DFT results

compound, system, functional, remark, result
La-doped monoclinic ZrO2 (P21/c) with La on 12.5% of cation sites and charge-compensating vacancies on 3.12% of O sites, "no applied stress, one SQS realization with cell contents Zr28La4O62", DFT (LDA), not checked against measurements, shortest cell edge in the pseudocubic setting 5.166 Å; median of the three pseudocubic lattice parameters 5.222 Å; maximum pseudocubic lattice parameter 5.294 Å
biaxially strained (+3.0%) clean Si(001)-(2×1), "reaction SiHCl3(g) → SiHCl2* + Cl* (dissociative adsorption; the two halves go to the two atoms of one dimer) at whichever two nearby dimer atoms give the lowest path (bare Si and bare Si), 2.51 nm² simulation cell", transition-state theory on r2SCAN+rVV10, this method missed its lab check on barriers; a barrierless path may exist, "log₁₀ of the first-order rate constant for reaction from the adsorbed state, in s⁻¹, at 800 °C 11.3; log₁₀ of the first-order rate constant for reaction from the adsorbed state, in s⁻¹, at 1000 °C 11.4"
Zn in place of one Si atom in the top plane of the Si-terminated MnP-type RhSi(011) surface, axes chosen so that b < a < c, rev-vdW-DF2, -, height of the zinc atom over the uppermost atoms of the pristine surface 0.30 Å; Zn displacement from the ideal lattice site 0.31 Å; minimum Zn–Rh interatomic distance 2.53 Å; minimum Zn–Si interatomic distance 2.63 Å; Bader charge of the zinc atom 0.32 e; largest atomic displacement in the host lattice 0.12 Å
Mg-Hf co-doped wurtzite Al0.75Sc0.25N with 4.17% Mg and 4.17% Hf on the cation sites, "no applied stress, one SQS realization with cell contents Al32Sc12Hf2Mg2N48", DFT (LDA), the same calculation in r2SCAN+rVV10 missed its lab check, high-frequency relative permittivity ε∞ perpendicular to c 5.30; high-frequency relative permittivity ε∞ along c 5.60
electron-attachment-induced fragmentation of vapor-phase GeHBr3 into GeBr3⁻ and neutral H, -, r2SCAN-D4//ωB97X-D3(BJ), not checked against measurements, thermochemical threshold at 0 K -0.73 eV
clean (0001) face of Al2O3 in the alpha phase, "C atom (bonded to 3 H and C; 2.9 Å above the adsorbate-free surface's top heavy atom) of intact adsorbed AlEt3, coverage 0.73 × 10¹⁴ cm⁻²", PBEsol ΔSCF on r2SCAN+rVV10 geometries, "not checked against measurements; at best metastable, as a reacted form is lower", C 1s BE shift from gas-phase Et3Al (reference atom: C bonded to 3 H and C) -0.65 eV
gas-phase ion-pair dissociation e⁻ + WSF3 → WF3⁺ + S⁻ + e⁻, -, PBE0-D3(BJ)//ωB97X-D3(BJ), not checked against measurements; a ground state's spin is unsure, thermochemical threshold at 0 K 11.36 eV
the reaction SiH2OC(CH3)(CHC(CH3)(O))* → acac* + SiH2* on Ir(111), acac: acetylacetonate, optB88-vdW//rev-vdW-DF2, "the same calculation in rev-vdW-DF2 missed its lab check; a pose with a barely broken bond is lower; only an estimate, as no saddle converged; further bonds break past the saddle; the top lies below the separated reactants or products", transition-state energy relative to the adsorbed reactant 0.15 eV
gas-phase reaction W(O)H4 → W(O)H3 + H, -, a collision-limit estimate on PBE0-D3(BJ), not checked against measurements, upper bound on log10(k∞/s⁻¹) at 200 °C -11.8; upper bound on log10(k∞/s⁻¹) at 300 °C -6.8; upper bound on log10(k∞/s⁻¹) at 400 °C -3.2
"amorphous multicomponent oxide with In, Ga and Zn cations in a mole ratio of 3:1:2", "Ga atom (bonded to 5 O at 1.81 to 2.11 Å), melt-quench model no. 2, without defects", DFT-r2SCAN, such values missed their lab check; a learned potential made the glass, ⁷¹Ga QCC (C_Q) -24.3 MHz; EFG asymmetry parameter η 0.43
the gas-phase dissociative electron attachment e⁻ + Ru(allyl)Cl(CO)3 → Ru(allyl)Cl(CO)2⁻ + CO, -, r2SCAN-D4//ωB97X-D3(BJ), not checked against measurements, thermochemical threshold at 0 K -0.46 eV
polar orthorhombic (Pca21) HfO2 with In on 6.25% of the cation sites and Ta on 6.25% of the cation sites, "stress-free, one quasi-random Hf28In2Ta2O64 cell, lowest unconstrained path found for polarization reversal in 32 formula units", DFT (LDA), not checked against measurements, barrier height for polarization switching 56.5 meV per formula unit